Computed values

Substitutional vanadium on the silicon site complexed with a carbon vacancy in 4H-SiC (4H polytype, charge +2, spin 1/2, on the hexagonal site of C and the quasi-cubic site of Si, about Cs symmetry, nucleus: Si with 3 C at 1.84 to 1.86 Å, 2.94 Å from the atom with the most spin) was studied in hybrid DFT (HSE06) (remark: the isotropic part lacks core polarization), where its ²⁹Si isotropic hyperfine coupling constant equals 15.3 MHz and its anisotropic ²⁹Si hyperfine constant b (A∥ = a + 2b) equals 1.58 MHz.